Mg₃RhGa₂ [Immm], -2% uniaxial strain parallel to [100] by MACE-MPA-0 (machine-learned potential) (remark: doubtful: it relaxed to a cell whose proportions differ from the given one's by over 8%) -> strain energy Es 1.497 meV atom⁻¹, longitudinal stress in uniaxial tension (+) or compression (−) -1.390 GPa
ScBiS₃ [R3c], +1.6% strain along [1-100], no Poisson relaxation by PET-OMAD-S (machine-learned potential) -> strain energy Es 1.684 meV atom⁻¹, longitudinal stress in uniaxial tension (+) or compression (−) 1.462 GPa
Ta5Fe [P4/mmm], -2.4% biaxial strain in the (100) plane by PET-OMat-S (machine-learned potential) -> strain energy Es 13.08 meV atom⁻¹, half-trace of the in-plane stress tensor (compression negative) -5.350 GPa
Ga₂Te₅ [I4/m], +1.2% uniaxial strain parallel to [001] by PET-OMAD-S (machine-learned potential) -> strain energy Es 0.864 meV atom⁻¹, longitudinal stress in uniaxial tension (+) or compression (−) 0.778 GPa
diamond (C), +2.4% equibiaxial strain in (110), other strain components zero by MS0 -> strain energy Es 24.65 meV atom⁻¹, half-trace of the in-plane stress tensor (compression negative) 28.63 GPa
B2 AuMg [Pm-3m], +2.25% biaxial strain in the (001) plane by DFT-HSE06 (remark: doubtful: the k-mesh, or the interpolation on it, may be too coarse) -> strain energy Es 7.254 meV atom⁻¹, half-trace of the in-plane stress tensor (compression negative) 3.060 GPa
Ba3SrAg4Se6 [Cm], -1.5% biaxial strain in the (100) plane, other dimensions held by DFT-r2SCAN (remark: doubtful: two programs disagree under PBEsol) -> strain energy Es 4.409 meV atom⁻¹
In₂AlN₃ [P-3m1], +1.6% (0001) biaxial strain by DFT-PBEsol -> strain energy Es 7.591 meV atom⁻¹, half-trace of the in-plane stress tensor (compression negative) 6.855 GPa
Cd₃Zn₂Se₂Te₃ [Imm2], +1% (010) biaxial strain by Stillinger-Weber (force field) -> strain energy Es 1.551 meV atom⁻¹, half-trace of the in-plane stress tensor (compression negative) 0.851 GPa
BN [Fmm2], +4.5% shear deformation between [100] and [010] by DFT (LDA) -> strain energy Es 0.708 meV atom⁻¹, shear stress τ 0.579 GPa
delafossite AgInO₂, -0.8% (11-20) biaxial strain by PBEsol+D3(BJ) -> strain energy Es 1.492 meV atom⁻¹, half-trace of the in-plane stress tensor (compression negative) -2.069 GPa
SC16 GaAs [Pa-3], +1.5% (111) biaxial strain by PBEsol+D3(BJ) -> strain energy Es 4.119 meV atom⁻¹, half-trace of the in-plane stress tensor (compression negative) 2.164 GPa
MoN₂ [P6₃/mmc], +2.4% strain along [11-20], no Poisson relaxation by r2SCAN+rVV10 -> strain energy Es 8.465 meV atom⁻¹, longitudinal stress in uniaxial tension (+) or compression (−) 12.21 GPa
SrCaS₂ [P4/mmm], -1.5% (001) biaxial strain by PET-MAD-S 1.6 (machine-learned potential) -> strain energy Es 5.189 meV atom⁻¹, half-trace of the in-plane stress tensor (compression negative) -2.258 GPa
In₂PbBr₂I₂ [C2/m], +0.8% (100) biaxial strain by DFT-PBEsol -> strain energy Es 0.401 meV atom⁻¹, half-trace of the in-plane stress tensor (compression negative) 0.217 GPa
NiAs-type BaO [P63/mmc], -1% biaxial strain in the (11-20) plane by rigid-ion Morse (force field) -> strain energy Es 1.271 meV atom⁻¹, half-trace of the in-plane stress tensor (compression negative) -0.971 GPa
hcp Au, -0.5% uniaxial strain parallel to [11-20] by OFR2 (remark: doubtful: the k-mesh, or the interpolation on it, may be too coarse) -> strain energy Es 0.203 meV atom⁻¹, longitudinal stress in uniaxial tension (+) or compression (−) -0.777 GPa
Zn₂SSe [P3m1], +2.25% uniaxial strain parallel to [0001] by AM05 -> strain energy Es 3.256 meV atom⁻¹, longitudinal stress in uniaxial tension (+) or compression (−) 2.306 GPa
Pb₂CdSnSe₄ [R3m], +1.6% strain along [0001], no Poisson relaxation by DFT-PBEsol -> strain energy Es 1.667 meV atom⁻¹, longitudinal stress in uniaxial tension (+) or compression (−) 1.257 GPa
ScAg3As2O8 [C2/m], +3% uniaxial strain along [010] by TM -> strain energy Es 3.862 meV atom⁻¹, longitudinal stress in uniaxial tension (+) or compression (−) 3.277 GPa
Pd₂In₃ [P-3m1], -2.4% equibiaxial strain in (0001), other strain components zero by DFT-PBEsol (remark: doubtful: the k-mesh, or the interpolation on it, may be too coarse) -> strain energy Es 17.98 meV atom⁻¹, half-trace of the in-plane stress tensor (compression negative) -6.702 GPa
InS [Pnnm], -0.5% (100) biaxial strain by DFT-r2SCAN -> strain energy Es 0.242 meV atom⁻¹, half-trace of the in-plane stress tensor (compression negative) -0.311 GPa
LaInF₆ [Fm-3m], +2% equibiaxial strain in (001), other strain components zero by DFT-PBEsol -> strain energy Es 10.19 meV atom⁻¹, half-trace of the in-plane stress tensor (compression negative) 3.646 GPa
Mg₂GaBiO₆ [R3], -4.5% equibiaxial strain in (10-10), other strain components zero by DFT-PBEsol -> strain energy Es 54.46 meV atom⁻¹, half-trace of the in-plane stress tensor (compression negative) -19.37 GPa